DFT results

| Crystal | Space group | Case | Functional | Remark | Result |
|---|---|---|---|---|---|
| Sn at the Σ11 (332)[1-10] symmetric tilt grain boundary in bcc Mo | - | substituting on the most open Mo site, one solute atom per 0.93 nm² | r2SCAN | this method missed its lab check | energy of the segregated solute minus that of the solute on a substitutional site in bulk Mo -0.74 eV |
| a-TiO2 with an OH site density of 4.1 sites/nm² | - | reaction O-H* + Ru(tmm)(CO)3 → O-Ru(CO)3(tmm·H)* (Ru(tmm)(CO)3 = tricarbonyl(trimethylenemethane)ruthenium) at a full inhibitor layer of butylphosphonic acid (bound by BuPO3H2 + OH* → PC4H10O3* + H2O; 3.4 per nm²), less one molecule per cell,, 1.46 nm² cell | optB88-vdW//r2SCAN+rVV10 | not checked against measurements; a higher saddle may lie on the way; a lower path may exist; from a constrained structure, not a true saddle; one patch of a glass that a learned potential made; the reference layer relaxed to a lower form | apparent activation energy relative to the separated reactants 2.07 eV; ΔE‡ (from the adsorbed state) 2.78 eV; TS energy on the inhibited surface relative to that on the uninhibited surface, each at its best site 1.97 eV |
| substitutional nitrogen impurity (N_O) in amorphous In-Ga-Zn-O of composition In:Ga:Zn = 4:1:1 | - | at an O site originally bonded to Zn at 2.02 Å, In at 2.16 Å, In at 2.16 Å, In at 2.39 Å, Fermi level at the conduction band minimum, against ½N2 and ½O2 | HSE06 | a learned potential made the glass; not checked against measurements, and a related check on crystals missed; a single hole may be bound too weakly; one site in one model | formation energy of the defect in the 0 charge state 4.72 eV |
| the reaction CH3CCH3* + O* → CH3CCH2* + OH* on W(110) | - | - | harmonic transition-state theory on RPBE//rev-vdW-DF2 | - | log10 of the forward rate constant in s⁻¹ at 200 °C, per site at unit coverages 0.8; log10 of the forward rate constant in s⁻¹ at 300 °C, per site at unit coverages 2.9; log10 of the forward rate constant in s⁻¹ at 400 °C, per site at unit coverages 4.4; lg(k_rev/s⁻¹) at 300 °C, site-normalised, unit coverages 4.1 |
| bixbyite In2O3 | Ia-3 | Co on In's site, charge 0, spin 2, on the In site with 6 O at a mean 2.18 Å, about S6 symmetry, nucleus: Co with 6 O at 2.06 to 2.08 Å, part of the defect and with the most spin | HSE06 | transition-metal guests' couplings missed their lab check; the orbital term is left out, and may be large | ⁵⁹Co HFC principal value A_ii of least magnitude -129 MHz; ⁵⁹Co HFC principal value A_ii of intermediate magnitude -129 MHz; principal value of A(⁵⁹Co) with the largest absolute value -265 MHz; core contribution to the ⁵⁹Co Fermi-contact hyperfine constant -212 MHz |
| Hf-substituted perovskite SrTiO3 (6 Hf on Ti sites per 8 formula units) | - | one quasi-random cell, stress-free, space group P21, pseudocubic axes a ≤ b ≤ c, single domain at 0 K and fixed strain | PBEsol | not checked against measurements; the cell is polar, so this may be a frozen ferroelectric's response; omits the quantum motion that keeps real SrTiO3 non-polar | dielectric constant along a between fields of ±1 MV/cm 47.9; a-axis polarisation induced by a field of 1 MV/cm 4.16 μC/cm²; a-axis stored energy density U at 1 MV/cm 2.06 J/cm³ |
| Ruddlesden-Popper-type Sr5Ti4O13 | - | (001) film at +0.5% biaxial strain, space group Ccc2, the ideal Ruddlesden-Popper cell's axes a ≤ b, single domain at 0 K and fixed strain | r2SCAN+rVV10 with PBEsol's Born charges and ε∞ | this method missed its lab check; functionals disagree on whether it's polar; the cell is polar, so this may be a frozen ferroelectric's response; its symmetry isn't settled | average static dielectric constant 468; out-of-plane static dielectric constant 45.0; static k-value in the a direction 680; static dielectric tensor component ε_bb 680; ε_c(0) 45.0 |
| β-Si3N4(0001) with 6.0 NH2 and 6.0 NH per nm² | - | band of the symmetric N-H stretch of hydrogen-bonded NH2 bonded to Si (the lower in wavenumber of 2 such; 2 modes per cell) at the reacting site after the step N-MoF5* + NH3 → N-MoF4(NH2)* + HF (earlier: MoF6 binds at N-H and loses F as HF; one surface proton had also moved), 1.5 nm² cell | PBEsol | not checked against measurements; the product may have lower forms | per-cell infrared absorption intensity for light polarized normal to the surface 9.5 km/mol |
| dangling bond on a silicon atom with two nitrogen and one oxygen nearest neighbors, in the vicinity of the Si2N2O/Si(001) interface | - | 3.4 Å into the amorphous Si2N2O from interface 2, total charge +1, reaction: Si-H + H on an anion → bare Si + H2 | HISS | one path at one site in one model; the bonds that change differ from those named; the reactants have a lower arrangement; not checked against measurements | forward activation energy 0.64 eV; energy of the final state relative to the initial state -0.29 eV |
| substitutional N on the O site in amorphous In-Zn-O (In:Zn = 5:1) | - | mean over sites, Fermi level at the conduction band minimum, against ½N2 and ½O2 | DD-PBE0 | a learned potential made the glass; not checked against measurements, and a related check on crystals missed | formation energy of the defect in the +1 charge state 5.03 eV; formation energy of the defect in the -1 charge state 4.24 eV |
| the gas-phase ion-pair formation e⁻ + BBrI2 → BI2⁺ + Br⁻ + e⁻ | - | - | ωB97M-V//ωB97X-D3(BJ) | not checked against measurements | thermodynamic threshold (T = 0 K) 7.70 eV |
| InP(110) surface carrying 12.2 adsorbed hydrogen atoms per nm², with no adsorbates beforehand | - | removal of one surface atom as InH2(g), 1.47 nm² cell | rev-vdW-DF2//r2SCAN+rVV10 | not checked against measurements; a rebuilt layer, which a real surface needn't reach; an upper bound | removal energy at the easiest site found, with any ligands taken from the surface 3.50 eV |
| adsorbed CHCHCHCH on Si-terminated tetragonal MoSi2(112) | - | - | RPBE//rev-vdW-DF2 | the same calculation in rev-vdW-DF2 missed its lab check | formation energy (reference species: CH4(g), H2(g)) 5.36 eV |
| low-density amorphous structure of InGaZnO4 at 5.53 grams per cubic centimetre | - | Zn atom (bonded to 3 O; 3.79 Å from the defect) at interstitial H (charge -1; as H on metal; nearest metals Ga at 1.6 Å, Zn at 1.7 Å, Ga at 3.1 Å, Ga at 3.1 Å and Ga at 3.1 Å) | LAK on r2SCAN geometries | such values missed their lab check; a learned potential made the glass; usually not the lowest form at this charge | nuclear quadrupole coupling constant C_Q of ⁶⁷Zn 51.0 MHz |
| EtCpH adsorbed on Ni/Si-terminated NiSi(010) (axes b < a < c) | - | EtCpH: 1-ethylcyclopentadiene | r2SCAN+rVV10//rev-vdW-DF2 | the same calculation in rev-vdW-DF2 missed its lab check | adsorption energy E_ads (negative = bound) -2.84 eV; formation energy (reference species: CH4(g), H2(g)) 5.18 eV |
| reaction Rh(Me-amd)* + H* → Rh* + HMe-amd* on Si-terminated MnP-type RhSi(011) (axes b < a < c) | - | HMe-amd: N,N'-dimethylacetamidine, Me-amd: N,N'-dimethylacetamidinate | rev-vdW-DF2 | this method puts whole depositions too far uphill | surface reaction energy ΔE, each adsorbate in its own cell 0.44 eV |
| LaNi2Sn2 | I4/mmm | r2SCAN structure | r2SCAN + SOC | - | product of bulk resistivity and electron mean free path for current along a, with constant mean free path 13.5 ×10⁻¹⁶ Ω m²; ρ₀λ product along c (constant mean free path approximation) 10.7 ×10⁻¹⁶ Ω m²; resistivity × mean free path (constant MFP, based on direction-averaged conductivity) 12.4 ×10⁻¹⁶ Ω m² |
| clean amorphous Al2O3 surface | - | reaction Al(Me2amd)3* + 3 H* (on O) → Al vacancy holding 3 H + Al(Me2amd)3(g) (Me2amd = N,N'-dimethylacetamidinate) at a top Al atom (originally bonded to 3 O), 1.11 nm² cell | rev-vdW-DF2//r2SCAN+rVV10 | not checked against measurements; a state may be metastable; crowded by its periodic images; one patch of a glass that a learned potential made | energy to desorb the etch product 2.69 eV |
| the reaction CH3C* → CH3* + C* on Si-terminated PtSi(011) (axes b < a < c) | - | - | harmonic transition-state theory on rev-vdW-DF2 | this method missed its lab check on barriers | lg(k_rev/s⁻¹) at 300 °C, site-normalised, unit coverages -7.1 |
| 2H-MoSe2 | - | As replacing Mo (As_{Mo}) | G0W0@r2SCAN + r2SCAN+rVV10 relaxation energies | not converged with the cell's size; not checked against measurements | charge-state transition level (0/1−) referenced to the VBM 0.57 eV |
| pristine Ru(0001) | - | reaction Hf(NMe2)4 → Hf(NMe2)3* + NMe2* (Hf(NMe2)4 = tetrakis(dimethylamido)hafnium) at a full inhibitor layer of butanal (bound by butanal → C4H7O* + ½ H2; 3.8 per nm²), 1.57 nm² cell, gas at 10 Pa | transition-state theory on r2SCAN+rVV10 | not checked against measurements; the inhibitors move aside, over an unknown barrier; the product can fall back, so it assumes a further step that takes 1 s; with estimated vibrations | log10 of the net turnover frequency in s⁻¹ at 150 °C, neglecting competing reactions -30.6; log10 of the net turnover frequency in s⁻¹ at 250 °C, neglecting competing reactions -28.6; log10 of the net turnover frequency in s⁻¹ at 350 °C, neglecting competing reactions -27.2 |
| oxidation by the HO2⁻ anion in water of the Ge-Si bond in a Ge(OSiH3)(SiH3)2-SiH3 cluster representing SiGe with a native oxide layer | - | 3 further explicit waters, etchant at 1 mol/L, an alternative to the lowest path found, multistep oxidation | r2SCAN-D4/SMD//B3LYP-D4 | this method missed its lab check; the vibrations don't confirm a saddle; ωB97M-V's barriers for Ge and SiGe are far above those from measured etch rates | largest free energy barrier at 25 °C measured from the reactants or any preceding minimum 26.7 kJ mol⁻¹ |
| reaction Ru(NH3)(g) → Ru(g) + NH3(g) | - | - | ωB97M-V//ωB97X-D3(BJ) | not checked against measurements; a ground state's spin is unsure; an atom's spin-orbit lowering may be too small | bond dissociation energy (BDE) at 0 K 0.41 eV |
| a-SiO2 with an OH site density of 4.1 sites/nm² | - | reaction C4H10O3P* + H* → C4H10 + HO3P* at a full inhibitor layer of butylphosphonic acid (bound by BuPO3H2 + OH* → PC4H10O3* + H2O; 3.4 per nm²), 1.45 nm² cell | optB88-vdW//r2SCAN+rVV10 | r2SCAN+rVV10 missed its lab check on layers' densities and losses; one patch of a glass that a learned potential made; the slab has a lower form | energy barrier to reaction 3.11 eV |